ClO₂F(101) slab in P2₁2₁2₁ by r²SCAN → specific surface energy 0.0 J m-2
ZnRh2O5 in Cc by r²SCAN (remark: the magnetic order is undecided) → net magnetic moment μ 0.2 μB/atom